Calculated properties

1. α-cristobalite SiO2(101) slab with single (Q3) silanols at a coverage of 4.9 nm⁻², C atom (in C9H17N2O3Ti; bonded to 3 H and N; one of 4 alike) of the adsorbed product of the step O-Ti(C5H5)(NMe2)2* + O3 → O-Ti(NMe2)2(C5H5O3)* (earlier: TiCp(NMe2)3 binds at O-H and loses NMe2 as HNMe2), coverage 0.61 × 10¹⁴ cm⁻²: r2SCAN ΔSCF on r2SCAN+rVV10 geometries (remark: not checked against measurements; the product may have lower forms) core-level C 1s binding-energy shift (relative to C bonded to 3 H and N in gaseous TiCp(NMe2)3) 0.58 eV, initial-state part of the C 1s shift (relative to C bonded to 3 H and N in gaseous TiCp(NMe2)3) 1.07 eV, final-state (screening) part of the C 1s shift (relative to C bonded to 3 H and N in gaseous TiCp(NMe2)3) -0.49 eV
2. ZrCl4* → ZrCl3* + Cl* on the Al-terminated D0₂₃ ZrAl3(110) surface: RPBE//rev-vdW-DF2 (remark: this method puts whole depositions too far uphill) reaction energy E_rxn, non-interacting separate adsorbates 0.35 eV
3. reaction Ru(C6H6)(tmm)* → Ru(cyclo[CCHCHCHCHCH])(tmm)* + H* on Ru(0001) precovered with 7.5 CO per nm², 1.59 nm² cell, tmm: trimethylenemethane: harmonic transition-state theory on RPBE//rev-vdW-DF2 (remark: may be too fast, as any rise to the separated fragments isn't counted; the reactant is unbound in this method, so this means little) log10 of the forward rate coefficient in s⁻¹ at 200 °C 7.0, log10 of the forward rate coefficient in s⁻¹ at 300 °C 8.0, log10 of the forward rate coefficient in s⁻¹ at 400 °C 8.8
4. tetragonal W2N of β-Mo2N type, bare (001) surface, ordered monolayer of the thiol C10H5F17S (R-SH → RS* + ½ H2, R = 1H,1H,2H,2H-perfluorodecyl), Γ = 3.64 molecules nm⁻², 2/cell: rev-vdW-DF2 (remark: not checked against measurements; the uncoated surface has a lower, rebuilt form) energy change per molecule on reaction of the gas with the uncoated surface (negative if energy is released) -2.85 eV, monolayer formation energy per unit area from the uncoated surface and the gas (negative if favourable) -10.4 eV/nm²
5. α-alumina [No. 167], point defect Mn_{Al}, charge 0, spin 2, about C1 symmetry, nucleus: O with 3 Al at 1.83 to 1.97 Å and 1 Mn at 2.07 Å, 2.07 Å from the atom with the most spin: HSE06 PAW-sphere p spin population of the atom 0.028 electrons
6. splitting of surface-bound SiH2Cl2 into adsorbed SiHCl2 and one hydrogen adatom on the silicon-terminated (10-12) face of NbSi2 precovered with 5.2 iodine atoms per square nanometer, surface cell area 1.53 nm²: r2SCAN+rVV10//rev-vdW-DF2 (remark: not checked against measurements; the surface itself rearranges) reaction energy E_rxn, non-interacting separate adsorbates -0.33 eV
7. V-doped Si3Ge (P-4m2, 2.08% of Si sites substituted, 7.5×10²⁰ cm⁻³), ordered alloy, periodic neutral dopants, site beside 2 Si and 2 Ge, undoped r2SCAN lattice, site symmetry mm2, no SOC: r²SCAN (remark: not checked against measurements; another form is close in energy, and other methods may prefer it) ΔE_VBM (doped minus undoped, host cores aligned) -0.173 eV, Bloch spectral weight of the VB edge 78 %, fraction of the valence band edge state on vanadium 14 %, VB edge exchange splitting (minority spin minus majority spin) 0.129 eV, shift of the conduction band minimum on doping, referenced to the host atomic cores 0.079 eV, unfolded weight at the conduction band edge E_c 88 %
8. bixbyite indium oxide, Va_{In}–Ga_{In} complex, minimum-energy configuration at every charge state: HSE06 (remark: the supercell may bias an open shell's anisotropy; a charge isn't stable at this strain; not checked against measurements) ε(0/-1) − E_VBM at ΔV/V = +1.5% (hydrostatic) 2.220 eV
9. amorphous indium gallium oxide with an atomic In:Ga ratio of 1:2, O atom (bonded to 4 Ga at 1.87 to 2.22 Å), quenched sample no. 7, free of defects: r2SCAN with semicore states (remark: such values missed their lab check; a learned potential made the glass) ¹⁷O quadrupolar coupling constant C_Q 2.60 MHz
10. bare Al(111), ordered monolayer of the alkyne C10H18 (R-C≡CH → RCC* + ½ H2, R = octyl): rev-vdW-DF2 (remark: not checked against measurements; a thicker slab binds a little more weakly; a small difference, which magnifies errors) reaction energy per additional molecule as coverage goes from 3.63 to 4.15 nm⁻² (negative if favourable) -1.1 eV, reaction energy per additional molecule as coverage goes from 4.15 to 4.84 nm⁻² (negative if favourable) -0.9 eV
11. ZB gallium arsenide, S_{As}–N_{As} complex, charge 0, spin 1/2, about Cs symmetry, nucleus: As with 4 Ga at 2.44 to 2.55 Å, 2.55 Å from the atom with the most spin, mean of 2 alike: DD-PBE0 on HSE06 geometries (remark: this charge is never the stable one; probably depends on the cell's size; the isotropic part lacks core polarization) A_iso(⁷⁵As) 143 MHz, axial hyperfine interaction parameter b for ⁷⁵As (where A∥ = a + 2b) 12.6 MHz
12. ordered inverse spinel zinc orthostannate [No. 91], point defect Mg_{Sn}: G0W0@r2SCAN + r2SCAN relaxation energies (remark: the host's gap may be too narrow; the carriers probably lie mostly on the host's atoms; not converged with the cell's size; not checked against measurements) (-/2-) double acceptor level above the valence band 1.43 eV
13. IGZO, O primary knock-on atom (PKA), layered, Ga/Zn ordering, b < a < c, PKA with 3 In and 1 Zn nearest neighbours, 182 atoms at 0 K, fired roughly 3° away from [-100], 30° from the closest bond, track passing 1.1 Å from the In atom 1.9 Å ahead, one simulation of a 17.2 eV kick: r2SCAN molecular dynamics (remark: may be off, as a trajectory didn't conserve energy well) recoil atom displacement after 28.41 fs 2.29 Å, recoil atom displacement after 42.45 fs 2.68 Å, recoil atom displacement after 62.72 fs 2.72 Å
14. substitutional Cu at the Ti site 0.4 Å below the Si/Ti-terminated TiSi(210) surface, lattice parameters b < c < a: BEEF-vdW on rescaled rev-vdW-DF2 geometries (remark: the same calculation in rev-vdW-DF2 missed its lab check on pure metals) formation energy of substitutional Cu on the Ti site (referenced to the elemental solids) 1.32 eV, impurity segregation energy, E(this site) − E(same site type 5.1 Å deep) -1.52 eV
15. gas-phase dissociation Pd(MeCp)(allyl) → Pd(allyl) + MeCp: ωB97M-V//ωB97X-D3(BJ) (remark: not checked against measurements) energy required to break the bond at T = 0 K 2.98 eV
16. RuTi [No. 221], point defect Ag_{Ru}: optB86b-vdW on r2SCAN geometries (remark: not checked against measurements) heat of solution of silver (references: bulk Ag and bulk Ru) 2.38 eV
17. tetragonal (P42/nmc) Hf0.5Zr0.5O2 with Mg on 6.25% of the cation sites and Ta on 12.5% of the cation sites, stress-free, one quasi-random Hf13Zr13Ta4Mg2O64 cell: r2SCAN+rVV10 (remark: the tetragonal cell is distorted, and is tetragonal only on average) Mg effective coordination number 4.9, average bond length l_av of Mg 2.060 Å, O effective coordination number 3.2, average bond length l_av of O 2.113 Å
18. gas-phase silylation Sc(Me-amd)Cp2 + SiH4 → Sc(Me-amd)(SiH3)Cp + CpH, Me-amd: N,N'-dimethylacetamidinate: r2SCAN-D4//ωB97X-D3(BJ) (remark: not checked against measurements) H(products) − H(reactants) at 298 K 186.0 kJ/mol
19. β-ZrF4(100) surface, ligand transfer F* + Hhfac → hfac* + HF, which hands hfac to a top Zr atom (originally bonded to 6 F), 1.54 nm² surface cell: ωB97M-V//r2SCAN+rVV10 (remark: r2SCAN+rVV10 missed its lab check on barriers; a more strongly bound state lies off this path) E_a,overall (largest rise from any state to a later one, incl. desorption) 0.75 eV
20. stibnite antimony trisulfide [No. 62], point defect In_{Sb}, 4c site, 5-fold coordinated by sulfur, average site–S distance 2.70 Å: r2SCAN+rVV10 distance between In and its nearest neighbor S in the 0 charge state 2.48 Å, magnitude of the In displacement from its lattice site for defect charge 0 0.38 Å, distance between In and its nearest neighbor S in the -2 charge state 2.87 Å, magnitude of the In displacement from its lattice site for defect charge -2 0.44 Å
21. aqueous-phase HF plus H3O⁺ step cleaving the Ge-Ge bond of Ge(GeH3)2(OH)-GeH3 (cluster representation of germanium), 3 additional explicit water molecules, 1 M preassociated etchant, associative pathway: LC-ωPBE-D3(BJ)/SMD//B3LYP-D4 (remark: this method missed its lab check) complexation free energy at 25 °C (reactant complex minus separated reactants) 5.7 kJ/mol, relative free energy ΔG of the adduct IM1 at 25 °C (separated reactants taken as zero) 4.3 kJ/mol, ΔG(separated reactants → TS2) for Ge–Ge bond cleavage at 25 °C 167.5 kJ/mol, G(INT2) − G(separated reactants) at 25 °C (bond broken, new group on the center) 149.4 kJ/mol, Gibbs free energy of TS3 (2 H transfers) relative to the separated reactants at 25 °C 153.2 kJ/mol, Gibbs energy ΔG of the post-reactive complex relative to the reactants at infinite separation (25 °C) 4.6 kJ/mol
22. added helium atom in amorphous WSi2, average over simulation cells, zero-point energy not included: PBEsol on rescaled r2SCAN geometries (remark: not checked against measurements; a most stable site has a host atom moved to another place, and a lower one may have been missed; for H in metallic glasses such barriers are mostly above the measured ones; a learned potential made the glass) diffusion energy barrier 2.43 eV
23. monoclinic hafnium oxide [No. 14], Y_{Hf}–Si_{Hf} complex, charge state -1: r²SCAN Bader charge of one O atom 4.1 Å from the defect center -1.30 e, Bader charge of one O atom 4.3 Å from the defect center -1.35 e, Bader charge of one Hf atom 4.6 Å from the defect center 2.64 e, Bader charge of one Hf atom 4.7 Å from the defect center 2.64 e
24. antipolar orthorhombic (Pbca) Hf0.5Zr0.5O2 with Sn on 6.25% of the cation sites, clamped to the polar phase's (001) plane at 0% biaxial strain, in its own lowest orientation, one quasi-random Hf15Zr15Sn2O64 cell: HSE06 on r2SCAN+rVV10 geometries (remark: not checked against measurements) ΔE relative to the polar Pca2_1 film -5.6 meV per formula unit